[r²SCAN] CoNiSn6 in R-3, #148: ΔH_f = 0.13 eV atom⁻¹
[MACE-MPA-0 (machine-learned potential)] CrFe3 in P6_3/mmc, #194: ΔH_f = 0.10 eV atom⁻¹
[r²SCAN] V7Ru in I4/mmm, #139: ΔH_f = -0.20 eV atom⁻¹
[GGA-PBEsol] K2Cu2STe in Amm2, #38: ΔH_f = -0.60 eV atom⁻¹